DFT results

At the HSE level, substitutional Zn in C (carbon) (space group Fd-3m) (charge +1, spin 3/2, about Td symmetry, nucleus: C with 4 C at 1.53 to 1.54 Å, 3.72 Å from the atom with the most spin, mean of 12 alike) shows a principal ¹³C hyperfine coupling constant of smallest magnitude of 0.87 MHz, an intermediate-magnitude principal value of the ¹³C hyperfine tensor of 0.99 MHz, a largest-magnitude principal value of the ¹³C hyperfine tensor of 2.62 MHz and a core-polarization contribution to the ¹³C isotropic hyperfine coupling constant of -0.43 MHz.
At the HSE level, a complex of a C self-interstitial and a substitutional Sc impurity at the Si site in 4H-silicon carbide (4H polytype, charge -2, spin 1/2, on the quasi-cubic site of Si, about Cs symmetry, nucleus: C with 4 Si at 1.85 to 1.90 Å, 2.89 Å from the atom with the most spin, mean of 2 alike) shows a principal ¹³C hyperfine coupling constant of smallest magnitude of 8.72 MHz, an intermediate-magnitude principal value of the ¹³C hyperfine tensor of 8.86 MHz, a largest-magnitude principal value of the ¹³C hyperfine tensor of 12.3 MHz and a core-polarization contribution to the ¹³C isotropic hyperfine coupling constant of -0.82 MHz.